formula & symmetry & theory & result & experimental value \\
\hline
Ni3ZnGaAl & P3m1 & r2SCAN & magnetization M 0.00 μ_B/atom & - \\
Ba$_{4}$HfBi$_{4}$ & P-43n, #218 & r2SCAN+rVV10 & bulk elastic modulus 31 GPa & - \\
CrSnNbO$_{6}$ & P4$_{2}$nm, #102 & HSE06 & theoretical direct gap E$_{g}$^dir 3.31 eV & - \\
ordered ZnBe$_{2}$Se$_{0.5}$S$_{2.5}$ & Cm, #8 & HSE06 with spin-orbit coupling where it matters, averaged at 300 K, over all directions & direction-averaged hole mass from HSE06 0.67 m0 & - \\
Cd$_{3}$I$_{5}$ & P3m1, #156 & r2SCAN+rVV10 & calculated density 5.58 g/cm3; energy relative to competing phases 13 meV per atom; cohesive energy of the solid 2.06 eV atom⁻¹ & - \\
Cs$_{12}$Cd$_{6}$Te$_{11}$ & Cm, #8 & r2SCAN+rVV10 & bulk elastic modulus 15 GPa & - \\
Sc2Te2S & R-3m & r2SCAN & bulk elastic modulus 25 GPa & - \\
AlReO$_{4}$ & C2/m, #12 & r2SCAN & magnetization M 0.00 μ_B/atom & - \\
C12A7 & P1, #1 & the study of doping limits (r2SCAN, against HSE06's band edges) & VBM-referenced Fermi energy at the hole-doping limit 2.12 eV; n-type Fermi-level limit below E$_{C}$ -0.75 eV & - \\
RaSn$_{2}$O$_{5}$ & P-1, #2 & HSE06 & theoretical direct gap E$_{g}$^dir 4.06 eV; theoretical SOC-corrected band gap 3.94 eV; calculated density 6.67 g/cm3; energy relative to competing phases 1 meV per atom & - \\
sodium sulfate-V & - & r2SCAN+rVV10 & calculated density 2.77 g/cm3; energy relative to competing phases -147 meV per atom; cohesive energy of the solid 4.39 eV atom⁻¹ & density 2.68 g/cm³ (anhydrous), cohesive energy 687.7 kcal/mol (standard atomization enthalpy) \\
ordered Co$_{3}$Ge$_{0.5}$Si$_{0.5}$ (112) surface & P4/mmm, #123 & RPBE & adsorption energy of atomic oxygen at the GGA-RPBE level 0.01 eV & - \\